Simulation summary

The (10$\bar{1}$0) face of NiAs-type manganese antimonide (slab thickness = 14.2 Å) was studied in GGA-PBE, where its density of states within about 0.2 eV of the Fermi level equals 0.581 states/eV per atom, its spin polarisation near the Fermi level equals 7.48 % and its largest spin moment on one atom equals 3.422 μB.
The (11$\bar{2}$0) face of HfN$_{2}$V [P$\bar{6}$m2] (slab thickness = 7.1 Å) was studied in LDA, where its density of states within about 0.2 eV of the Fermi level equals 0.611 states/eV per atom.
HfZr$_{3}$ [P6$_{3}$/mmc] was studied in WC, where its density of states within about 0.2 eV of the Fermi level equals 0.935 states/eV per atom.
The (001) face of sodium thallide (NaTl) [Fd$\bar{3}$m] (slab thickness = 7.5 Å) was studied in GGA-PBEsol (remark: doubtful), where its density of states within about 0.2 eV of the Fermi level equals 0.597 states/eV per atom.
The (110) face of Heusler MgNi$_{2}$Sn (slab thickness = 6.6 Å) was studied in GGA-PBE, where its density of states within about 0.2 eV of the Fermi level equals 0.624 states/eV per atom.
Within GGA-PBE, the (001) surface of AgAl [I41/amd] (8.4 Å film) (remark: doubtful) is found to have a density of states within about 0.2 eV of the Fermi level of 0.429 states/eV per atom.
Within GGA-PBE, the (001) face of Mn$_{2}$Ru$_{3}$ [Immm] (slab thickness = 6.6 Å) (remark: not the ground state) is found to have a density of states within about 0.2 eV of the Fermi level of 1.345 states/eV per atom, a spin polarisation near the Fermi level of 19.55 % and a largest spin moment on one atom of 2.238 μB.
AuSi$_{3}$Sr [I4mm] was studied in r²SCAN, where its density of states within about 0.2 eV of the Fermi level equals 0.245 states/eV per atom.
The (110) face of Co$_{2}$FeNi [P4/mmm] (slab thickness = 6.9 Å) was studied in vdW-DF-cx, where its density of states within about 0.2 eV of the Fermi level equals 1.233 states/eV per atom, its spin polarisation near the Fermi level equals -67.42 % and its largest spin moment on one atom equals 2.879 μB.
The (001) surface of Mn2SiGe [P21] (13.8 Å film) was studied in r²SCAN, where its density of states within about 0.2 eV of the Fermi level equals 0.391 states/eV per atom, its spin polarisation near the Fermi level equals -32.77 % and its largest spin moment on one atom equals 3.317 μB.
Ta2PdS6 [C2/m] was studied in PBE+D3(BJ), where its density of states within about 0.2 eV of the Fermi level equals 0.143 states/eV per atom.
The (100) surface of MgMnGe [P4/nmm] (3.9 Å film) was studied in vdW-DF-C09, where its density of states within about 0.2 eV of the Fermi level equals 0.763 states/eV per atom, its spin polarisation near the Fermi level equals -6.03 % and its largest spin moment on one atom equals 3.380 μB.